Simulation summary

| formula | symmetry | case | functional | remark | energy of substitution [eV] |
|---|---|---|---|---|---|
| Zr3IrNi2Zn3 | P-62m | Co-for-Ni substitution, 1 in every 6 substituted | DFT-PBEsol | - | 0.22 |
| CaYPt2 | Fm-3m | Au-for-Pt substitution, 1 in every 16 substituted | SevenNet-0 (machine-learned potential) | - | 0.33 |
| Sr2LaRh4Sb3 | C222 | Co-for-Rh substitution (site 1 of 3), 1 in every 12 substituted | MACE-MPA-0 (machine-learned potential) | - | 1.08 |
| Mg2RhAl3 | R-3m | Ru-for-Rh substitution, 1 in every 4 substituted | MS-PBEl | doubtful: it includes the strain energy of another functional's geometry | 0.67 |
| CaOBr | - | Se-for-Br substitution in a sheet, 1 in every 8 substituted | AM05 | doubtful: it includes the strain energy of another functional's geometry | 2.73 |
| Rb3AuBr2 | I4/mmm | Ba-for-Rb substitution (next to 4 Au and 2 Br), 1 in every 15 substituted | DFT-PBEsol | doubtful | -0.64 |
| CuRhSiS4 | Imma | Pt substituting for Rh, 1 in 4 | BLYP | doubtful: it includes the strain energy of another functional's geometry | 1.29 |
| TaP (tantalum monophosphide) | I41md | Zr-for-Ta substitution, 1 in every 18 substituted | DFT (LDA) | doubtful: it includes the strain energy of another functional's geometry | -0.43 |
| C15 TaV2 | - | Sc-for-Ta substitution, 1 in every 8 substituted | PET-OMat-S (machine-learned potential) | - | 1.53 |
| CuAlSSe | Cc | As-for-S substitution, 1 in every 10 substituted | DFT-PBEsol | - | 2.09 |
| Sr2Pd5Au5 | Pmmm | Ba-for-Sr substitution (next to 6 Au and 12 Pd), 1 in every 4 substituted | DFT-r2SCAN | - | -0.01 |
| UCdO4 | R-3m | Tl-for-Cd substitution, 1 in every 4 substituted | mBEEF | doubtful: it includes the strain energy of another functional's geometry | 1.87 |
| rutile vanadium(IV) oxide | - | S-for-O substitution, 1 in every 16 substituted | DFT-HSE06 | doubtful: it includes the strain energy of another functional's geometry | 2.00 |
| half-Heusler ZrNiGe | F-43m | Sb substituting for Ge, 1 in 8 | r2SCAN-L | doubtful: it includes the strain energy of another functional's geometry | 0.38 |
| AlSiCN | P3m1 | Bi-for-Si substitution, 1 in every 18 substituted | MACE-MPA-0+D3(BJ) (machine-learned potential) | - | 5.92 |
| In3AlAsSb3 | P3m1 | Cd-for-Al substitution, 1 in every 4 substituted | DFT (LDA) | doubtful: it includes the strain energy of another functional's geometry | 0.31 |
| SrSiO3 | P-1 | Y substituting for Sr (site 3 of 3), 1 in 6 | DFT-PBEsol | - | 1.44 |
| KCuS | P63/mmc | Ba-for-K substitution, 1 in every 8 substituted | DFT (LDA) | doubtful: it includes the strain energy of another functional's geometry | -0.20 |
| Sc5Si3 | P63/mcm | Bi-for-Sc substitution (15-fold site), 1 in every 20 substituted | DFT-HSE06 | - | 2.17 |
| SiC (carborundum) | P3m1 | Ir-for-Si substitution (site 5 of 5), 1 in every 20 substituted | PET-OMat-S+D3(BJ) (machine-learned potential) | - | 4.46 |
| Ga5AlN5As | Cm | O-for-N substitution (site 3 of 5), 1 in every 15 substituted | DFT-HSE06 | - | -0.81 |
| TiGeO4 | Pmmm | Hf-for-Ti substitution (site 1 of 2), 1 in every 8 substituted | DFT-PBEsol | - | -0.58 |
| Ag2FeSiS4 | Pc | Bi-for-Si substitution, 1 in every 4 substituted | SevenNet-0 (machine-learned potential) | - | 1.52 |
| Mn2Cl2BrI | Cm | In-for-Mn substitution (next to 3 Br and 3 Cl), 1 in every 8 substituted | DFT-HSE06 | doubtful: it includes the strain energy of another functional's geometry | 2.19 |
| TlCuHfS3 | Cmcm | Br-for-S substitution (3-fold site), 1 in every 18 substituted | DFT (LDA) | doubtful: it includes the strain energy of another functional's geometry | 0.49 |
| Cd2Hg2S3Se | Pm | Cl-for-Se substitution, 1 in every 4 substituted | vdW-DF2 | - | -0.85 |
| InAl3P4 | R3m | Ti substituting for In, 1 in 4 | DFT-PBEsol | - | -0.21 |
| D022 titanium trialuminide | - | Sn-for-Ti substitution, 1 in every 9 substituted | DFT-HSE06 | - | 3.32 |
| InAl3AsSb3 | Amm2 | Ga-for-Al substitution (next to 1 As and 3 Sb), 1 in every 12 substituted | rev-vdW-DF2 | doubtful: it includes the strain energy of another functional's geometry | 0.27 |
| Na2MnP2O7 (disodium manganese diphosphate) | P-1 | Cd-for-Na substitution (5-fold site), 1 in every 8 substituted | DFT (LDA) | doubtful: it includes the strain energy of another functional's geometry | 3.89 |
| chalcopyrite ZnSnP2 | I-42d | Si substituting for Sn, 1 in 8 | DFT-PBEsol | - | -0.32 |
| Sn2SiGe3 | P1 | Bi-for-Ge substitution (site 3 of 6), 1 in every 12 substituted | r2SCAN+rVV10+SOC | doubtful | 1.14 |